diamond cubic silicon, Tc interstitial, charge 0, spin 1/2, about D2d symmetry, nucleus: Si with 4 Si at 2.35 to 2.36 Å, 4.52 Å from the atom with the most spin, mean of 8 alike by r²SCAN on HSE06 geometries (remark: sensitive to the k-mesh) → ∫(ρ↑ − ρ↓) dV over the atom's Voronoi cell 0.007 electrons